MACE-MPA-0 (machine-learned potential) predicts that ordered LuTa$_{0.5}$Nb$_{0.5}$O$_4$ [#3] has a ΔE$_f$ of -3.4 eV atom⁻¹. r²SCAN+rVV10 gives WMo3Se8 [Imm2] (remark: doubtful: it includes the strain energy of another functional's geometry) a ΔE$_f$ of -0.7 eV atom⁻¹. SevenNet-0 (machine-learned potential) gives ZrSi$_3$C$_4$ [#156] a ΔE$_f$ of -0.2 eV atom⁻¹. PET-MAD-S 1.6 (machine-learned potential) gives ordered Mo$_{0.5}$W$_{0.5}$S$_2$ [#164] (remark: doubtful: it includes the strain energy of another functional's geometry) a ΔE$_f$ of -1.0 eV atom⁻¹. MACE-MPA-0 (machine-learned potential) predicts that CuInGaO$_4$ [#74] has a ΔE$_f$ of -1.4 eV atom⁻¹. DFT (r2SCAN) gives WMoSi4 [I41/amd] a ΔE$_f$ of -0.4 eV atom⁻¹. DFT-PBEsol predicts that indium monoselenide [#62] has a ΔE$_f$ of -0.4 eV atom⁻¹. Measurements on InSe (phase not stated) find a formation enthalpy of -28 kcal/mol (298 K). DFT-PBE predicts that orthorhombic indium vanadate (remark: doubtful: it includes the strain energy of another functional's geometry) has a ΔE$_f$ of -2.0 eV atom⁻¹. DFT-PBEsol gives PdNi$_3$Sn$_2$Si$_2$ [#6] a ΔE$_f$ of -0.4 eV atom⁻¹. PBE+D3 gives ordered In$_{0.5}$Al$_{0.5}$As$_{0.5}$Sb$_{0.5}$ [#156] a ΔE$_f$ of -0.2 eV atom⁻¹. PET-OMat-S (machine-learned potential) predicts that silver bismuth selenide [#156] (remark: doubtful: it includes the strain energy of another functional's geometry) has a ΔE$_f$ of -0.1 eV atom⁻¹. Experimentally, AgBiSe2 (P-3m1) has a formation enthalpy of -94.1 kJ/mol (298 K, EMF). PBE+U gives Eu$_2$Pt$_6$As$_3$ [#141] a ΔE$_f$ of -0.7 eV atom⁻¹. rev-vdW-DF2 gives PbCdS$_2$ [#8] a ΔE$_f$ of -0.5 eV atom⁻¹. PET-OMAD-S (machine-learned potential) gives MoNbS$_4$ [#65] a ΔE$_f$ of -0.8 eV atom⁻¹. DFT (r2SCAN) gives LiLaZrTiO$_6$ [#10] a ΔE$_f$ of -3.3 eV atom⁻¹. AM05 gives Mn$_2$PI [#166] (remark: not the ground state; doubtful: it includes the strain energy of another functional's geometry) a ΔE$_f$ of -0.1 eV atom⁻¹.